Calculated properties

Task: estimate the r2SCAN+rVV10 result for fcc Pd(111) on trigonal SrMg2As2(0001), coincidence cell 2.
Answer: shortest distance across the interface 2.42 Å and interfacial dipole shift 1.93 eV

Q: What does r2SCAN+rVV10 with HSE06 band edges give for tetragonal Nd2O2Te(103)/cubic Ge(110), coincidence cell 2 (remark: 4f levels left out)?
A: The E_v(Nd2O2Te) - E_v(Ge) is -0.817 eV and the E_c(Nd2O2Te) - E_c(Ge) is 0.685 eV.

Task: estimate the r2SCAN+rVV10 result for orthorhombic Sb2S3(100) on cubic GaP(110).
Answer: work per unit area to separate the interface into two free surfaces 0.369 J m⁻², shortest distance across the interface 2.50 Å and interfacial dipole shift -0.621 eV

Task: estimate the r2SCAN result for Rh3La on amorphous SiO2 (remark: a learned potential made the glass).
Answer: effective work function (EWF) 3.67 eV, Φ_m,vac (separated metal slab) 2.46 eV and W_sep (unrelaxed) 1.70 J m⁻²

Task: estimate the r2SCAN+rVV10 result for Fm-3m BaF2(111) on Fm-3m PbS(111).
Answer: work per unit area to separate the interface into two free surfaces 0.283 J m⁻², shortest distance across the interface 3.10 Å and interfacial dipole shift -0.122 eV

Q: What does r2SCAN+rVV10 with HSE06 band edges give for the Bi(0001)/1L α-In2Se3 (tetrahedral In down) junction (remark: this method failed a lab check: a barrier's change between two contacts, against spectra)?
A: The n-SBH is 0.361 eV and the p-SBH is 1.18 eV.

Q: What does r2SCAN+rVV10 give for Pa-3 PdAs2(100) on F-43m AlP(100) (remark: this method failed a lab check: work of separation)?
A: The work per unit area to separate the interface into two free surfaces is 1.23 J m⁻².

Task: estimate the r2SCAN+rVV10 with HSE06 band edges result for I4/mcm Ta5Ge3(101) on Fdd2 Ag2O3(010) (remark: this method failed a lab check: a barrier's change between two metals on one substrate).
Answer: n-SBH 0.255 eV and p-SBH 1.45 eV

Q: What does r2SCAN+rVV10 give for TiTa3C4 (Pm-3m) (partner: Cu(001))?
A: The work of adhesion to Cu(001) (r2SCAN+rVV10) is 2.43 J m⁻².

Q: What does r2SCAN+rVV10 with HSE06 band edges give for orthorhombic BaI2(001)/TiO2(101) [P42/mnm]?
A: The E_v(BaI2) - E_v(TiO2) is 1.15 eV and the E_c(BaI2) - E_c(TiO2) is 1.67 eV.

Task: estimate the r2SCAN+rVV10 with HSE06 band edges result for orthorhombic Cs2S3(010)/monoclinic ScTaO4(110).
Answer: E_v(Cs2S3) - E_v(ScTaO4) 2.78 eV and E_c(Cs2S3) - E_c(ScTaO4) -0.600 eV

Q: What does r2SCAN+rVV10 give for CsCl-type SmRh(100) on monoclinic Zn2V2O7(111)?
A: The shortest distance across the interface is 2.23 Å and the interfacial dipole shift is -1.68 eV.

Q: What does r2SCAN+rVV10 give for Im-3m Nb(100) on Pbam Ca2SnO4(101)?
A: The shortest distance across the interface is 1.99 Å and the interfacial dipole shift is 1.14 eV.

Q: What does r2SCAN+rVV10 with HSE06 band edges give for WSi2N4 on ZrSe3?
A: The E_c(WSi2N4) - E_c(ZrSe3) is 1.61 eV.

Q: What does r2SCAN+rVV10 with HSE06 band edges give for a vertical PtSSe/PbI2 heterostructure of monolayers (remark: this method failed a lab check: barrier for holes)?
A: The E_v(PbI2) - E_v(PtSSe) is -0.790 eV.

Task: estimate the r2SCAN+rVV10 result for fcc Pt(100) on c-BN(110).
Answer: shortest distance across the interface 2.08 Å and interfacial dipole shift 0.353 eV

Q: What does r2SCAN+rVV10 give for Imm2 Cu2GeTe3(101) on P63/mmc Ru(0001)?
A: The work per unit area to separate the interface into two free surfaces is 2.51 J m⁻², the shortest distance across the interface is 2.45 Å and the contact potential difference Φ(Cu2GeTe3) − Φ(Ru) is -0.593 eV.

Q: What does r2SCAN+rVV10 with HSE06 band edges give for trigonal Te(10-10) covered by CrB-type NiB(010) (remark: this method failed a lab check: a barrier's change between two metals on one substrate)?
A: The n-SBH is 0.212 eV and the p-SBH is 0.199 eV.

Task: estimate the r2SCAN+rVV10 with HSE06 band edges result for SnSe(010) [Cmcm]/SiC(110) [F-43m].
Answer: E_v(SnSe) - E_v(SiC) 1.06 eV and E_c(SnSe) - E_c(SiC) -0.678 eV

Task: estimate the HSE06 with r2SCAN's spin-orbit shift result for a vertical YOI/WTe2 heterostructure of monolayers.
Answer: theoretical E_g(WTe2) 1.14 eV and theoretical E_g(YOI) 4.44 eV

Q: What does r2SCAN+rVV10 with HSE06 band edges give for double perovskite Ca3WO6(010)/cubic SrTiO3(110)?
A: The E_v(Ca3WO6) - E_v(SrTiO3) is -0.565 eV and the E_c(Ca3WO6) - E_c(SrTiO3) is 0.719 eV.

Q: What does DD-RSH-CAM with spin-orbit coupling give for La2Sn2O7 (P21/c)?
A: The theoretical E_g is 5.97 eV.
In experiments on La2Sn2O7 (pyrochlore, Fd-3m), the band gap is 4.5 eV.

Q: What does HSE06 + SOC give for the Ge0.5625Si0.4375–Si0.875Ge0.03125Sn0.09375 heterointerface grown on Si(001)?
A: The E_c(Si0.875Ge0.03125Sn0.09375) - E_c(Ge0.5625Si0.4375) is -0.219 eV, the E_v(Ge0.5625Si0.4375) - E_v(Si0.875Ge0.03125Sn0.09375) is 0.164 eV, the theoretical E_g(Ge0.5625Si0.4375) is 0.733 eV and the theoretical E_g(Si0.875Ge0.03125Sn0.09375) is 0.678 eV.

Q: What does r2SCAN+rVV10 give for P4/mmm FePd(101) on Fm-3m Mg2Ge(111) (remark: this method failed a lab check: work of separation)?
A: The work per unit area to separate the interface into two free surfaces is 1.76 J m⁻².

Task: estimate the r2SCAN+rVV10 result for β-Ta2N(11-2-1) on trigonal SrMg2N2(10-11) (remark: this method failed a lab check: work of separation).
Answer: work per unit area to separate the interface into two free surfaces 1.61 J m⁻²

Task: estimate the r2SCAN+rVV10 result for vacancy-ordered double perovskite Cs2ZrCl6(100) on orthorhombic antiperovskite Ba3GeO(010).
Answer: work per unit area to separate the interface into two free surfaces 0.620 J m⁻², shortest distance across the interface 2.80 Å and interfacial dipole shift 0.244 eV

Q: What does r2SCAN+rVV10 with HSE06 band edges give for monoclinic V2O5(001)/tetragonal ZrO2(101)?
A: The E_v(V2O5) - E_v(ZrO2) is -1.42 eV and the E_c(V2O5) - E_c(ZrO2) is -4.28 eV.

Q: What does r2SCAN+rVV10 with HSE06 band edges give for I-42d AgInS2(101) on I41/amd ZrSiO4(100)?
A: The E_v(AgInS2) - E_v(ZrSiO4) is 2.95 eV and the E_c(AgInS2) - E_c(ZrSiO4) is -2.08 eV.

Task: estimate the r2SCAN+rVV10 result for cubic ZrOS(100) on cubic AlAs(100), coincidence cell 2.
Answer: work per unit area to separate the interface into two free surfaces 2.58 J m⁻², shortest distance across the interface 1.81 Å and interfacial dipole shift -2.31 eV

Q: What does r2SCAN give for Os on GaAs(110)?
A: The interface energy per unit area is 1.99 J m⁻².

Q: What does r2SCAN give for amorphous SiO2 covered by Pt3Ru (remark: a learned potential made the glass)?
A: The effective work function (EWF) is 5.03 eV, the Φ_m,vac (separated metal slab) is 5.29 eV and the W_sep (unrelaxed) is 0.482 J m⁻².

Task: estimate the r2SCAN+rVV10 result for the Ta(110)/1L Sb2Te3 junction (remark: the sheet didn't stay whole).
Answer: W_ad (unrelaxed) 3.82 J m⁻², vertical distance between the monolayer and the surface 2.20 Å, WF of the contact 4.90 eV and vacuum level change (sheet-covered minus bare surface) -0.460 eV